Computed values

Al<sub>4</sub>NiRhRu<sub>2</sub> (P4mm, No. 99)
functional: PET-OMat-S (machine-learned potential)
Voigt–Reuss–Hill shear modulus: 99.96 GPa
VRH Young's modulus: 253.3 GPa
stiffness matrix element C11: 287.1 GPa
stiffness matrix element C12: 130.1 GPa
stiffness matrix element C13: 121.7 GPa
stiffness matrix element C33: 311.0 GPa

VWAs2 (Pmc21)
functional: MACE-MPA-0 (machine-learned potential)
Voigt–Reuss–Hill shear modulus: 93.75 GPa
VRH Young's modulus: 237.6 GPa
VRH Poisson's ratio: 0.267
polycrystalline P-wave velocity: 5.413 km/s
shear sound speed (polycrystalline): 3.050 km/s
θ<sub>D</sub>^el: 402.2 K

MgCd<sub>5</sub>SSe<sub>5</sub> (P3m1, No. 156)
functional: PET-MAD-S 1.6 (machine-learned potential)
Voigt–Reuss–Hill shear modulus: 16.63 GPa
VRH Young's modulus: 44.91 GPa
stiffness matrix element C11: 73.05 GPa
stiffness matrix element C12: 39.45 GPa
stiffness matrix element C13: 35.95 GPa
stiffness matrix element C33: 80.05 GPa

Ir<sub>4</sub>NbMg<sub>3</sub> (I4<sub>1</sub>/amd, No. 141)
functional: PET-OMat-S (machine-learned potential)
Voigt–Reuss–Hill shear modulus: 85.69 GPa
VRH Young's modulus: 219.5 GPa
highest Gamma-point phonon wavenumber of the calculated cell: 361.3 cm^-1
total energy with respect to the P4/mmm-ordered phase: -0.839 meV per atom
VRH Poisson's ratio: 0.281
polycrystalline P-wave velocity: 4.726 km/s

Ga<sub>6</sub>O (R-3m, No. 166)
functional: MACE-MPA-0 (machine-learned potential)
Voigt–Reuss–Hill shear modulus: 21.11 GPa
VRH Young's modulus: 54.06 GPa
stiffness matrix element C11: 82.51 GPa
stiffness matrix element C12: 32.64 GPa
stiffness matrix element C13: 22.08 GPa
stiffness matrix element C33: 58.93 GPa

Zr2AgGa3 (R-3m)
functional: PET-OMat-S (machine-learned potential)
Voigt–Reuss–Hill shear modulus: 65.83 GPa
VRH Young's modulus: 164.2 GPa
stiffness matrix element C11: 193.4 GPa
stiffness matrix element C12: 57.20 GPa
stiffness matrix element C13: 65.46 GPa
stiffness matrix element C33: 214.5 GPa

CuCs<sub>2</sub>AsCl<sub>6</sub> (Fm-3m, No. 225)
functional: DFT-PBEsol
Voigt–Reuss–Hill shear modulus: 14.21 GPa
VRH Young's modulus: 38.05 GPa
VRH Poisson's ratio: 0.339
polycrystalline P-wave velocity: 3.783 km/s
shear sound speed (polycrystalline): 1.866 km/s

Ru<sub>4</sub>TiGe<sub>3</sub> (I4/mmm, No. 139)
functional: PET-OMat-S (machine-learned potential)
Voigt–Reuss–Hill shear modulus: 77.05 GPa
VRH Young's modulus: 206.0 GPa
stiffness matrix element C11: 313.6 GPa
stiffness matrix element C12: 193.7 GPa
stiffness matrix element C13: 123.8 GPa
stiffness matrix element C33: 386.1 GPa

ordered TiCoCuIn<sub>0.5</sub>Al<sub>0.5</sub> (P-4m2, No. 115)
functional: SevenNet-l3i5 (machine-learned potential)
Voigt–Reuss–Hill shear modulus: 32.63 GPa
VRH Young's modulus: 90.91 GPa
stiffness matrix element C11: 196.1 GPa
stiffness matrix element C12: 84.85 GPa
stiffness matrix element C13: 137.7 GPa
stiffness matrix element C33: 178.2 GPa

CaBNO<sub>5</sub> (P3<sub>1</sub>21, No. 152)
functional: SevenNet-l3i5 (machine-learned potential)
Voigt–Reuss–Hill shear modulus: 48.98 GPa
VRH Young's modulus: 126.7 GPa
stiffness matrix element C11: 181.4 GPa
stiffness matrix element C12: 73.39 GPa
stiffness matrix element C13: 53.80 GPa
stiffness matrix element C33: 197.1 GPa

molybdenum(IV) oxide (MoO<sub>2</sub>) (Pa-3, No. 205), on the lattice of RuO2
functional: MACE-MPA-0 (machine-learned potential)
Voigt–Reuss–Hill shear modulus: 109.2 GPa
VRH Young's modulus: 299.6 GPa
stiffness matrix element C11: 519.0 GPa
stiffness matrix element C12: 321.4 GPa
stiffness matrix element C44: 116.8 GPa
VRH Poisson's ratio: 0.371

Ni<sub>6</sub>CoMn (Pmm2, No. 25)
functional: SevenNet-l3i5 (machine-learned potential)
Voigt–Reuss–Hill shear modulus: 77.83 GPa
VRH Young's modulus: 204.2 GPa
VRH Poisson's ratio: 0.312
polycrystalline P-wave velocity: 5.677 km/s
shear sound speed (polycrystalline): 2.969 km/s
θ<sub>D</sub>^el: 445.2 K